Calculated properties

triclinic AlAs₂BGaInN₂ (P1, #1); optB88-vdW (remark: doubtful: it includes the strain energy of another functional's geometry); energy of mixing from InGaAlBAs4 and InGaAlBN4 in the I-4 structure: 135.2 meV/atom